First-principles data

Formula; Space group; System; measured; Theory; Result
PtS; P42/mmc; -0.8% biaxial strain in the (110) plane; unstrained PtS (P42/mmc): optical gap = 0.8 eV (300 K, direct); HSE06; "theoretical smallest direct gap 1.866 eV; energy relative to the unstrained cell 1.202 meV/atom; mean in-plane stress, positive in tension -1.289 GPa"
SnGeO4; I-4m2; biaxially strained by -2.4% in the (001) plane; -; evGW@r2SCAN; theoretical smallest direct gap 4.859 eV
strontium palladium selenide (Sr2PdSe); R-3m; cell parameters taken from Ba2PdSe; -; PBEsol; theoretical smallest direct gap 0.709 eV
CaRuO4; I41/a; +1% biaxial strain in the (001) plane, other dimensions held; -; r2SCAN0; "theoretical smallest direct gap 3.433 eV; largest spin moment on one atom 1.189 μB"
MgZn2Se2Te; Imm2; -; -; SCAN0; theoretical smallest direct gap 3.128 eV
Na2ScSbTe4; P2/m; -; -; HSE06; theoretical smallest direct gap 1.588 eV
indium gallium arsenide (In2GaAs3); Imm2; -; -; M06-SX; theoretical smallest direct gap 0.674 eV
RbScS2; R-3m; -; -; HSE06; theoretical smallest direct gap 3.729 eV
lithium magnesium indium oxide (LiMgInO3); Imm2; -; -; ωB97X; theoretical smallest direct gap 9.541 eV
Li2GeSeTe; P21/m; -; -; PBEsol; theoretical smallest direct gap 0.909 eV
chalcopyrite zinc germanium diarsenide; I-42d; -; band gap = 1.15 eV (chalcopyrite, 300 K); HSE06; theoretical smallest direct gap 0.974 eV
magnesium zinc sulfide (MgZn4S5); I-4m2; -; -; RS-DDH+SOC; theoretical smallest direct gap 3.816 eV
Ba4SeTe3; Pmmm; at 4.5 gigapascals; -; HSE06; theoretical smallest direct gap 2.127 eV
half-Heusler TiPtGe; -; biaxially strained by +1.6% in the (001) plane; -; QSGW; theoretical smallest direct gap 2.278 eV
Y2Tl2SSe3; P3m1; -; -; r2SCAN; theoretical smallest direct gap 2.677 eV
IrSF; P3m1; at 4 gigapascals; -; HSE06+D3; theoretical smallest direct gap 3.199 eV
BAl4Sb5; Cm; -; -; r2SCAN; theoretical smallest direct gap 0.852 eV
AlHBr; Immm; on the lattice of TlHBr; -; LDA; theoretical smallest direct gap 1.664 eV
Al7As4Sb3; R3m; -; -; r2SCAN; theoretical smallest direct gap 0.977 eV
B2AsN; P-4m2; under biaxial strain of +1.5% in the (001) plane, other dimensions fixed; -; GFN1-xTB (tight binding); theoretical smallest direct gap 2.164 eV
cesium rubidium indium fluoride (Cs2RbInF4); P2/m; -; -; PBEsol+D3(BJ); theoretical smallest direct gap 3.233 eV
AgNCO; Cmcm; biaxially strained by +1.6% in the (010) plane; -; r2SCAN+D3(BJ); theoretical smallest direct gap 2.570 eV
potassium rubidium thallium iodide (K2RbTlI4); P2/m; -; -; HSE06; theoretical smallest direct gap 4.318 eV
TiSi5C6; R3; -; -; HSE06; theoretical smallest direct gap 3.124 eV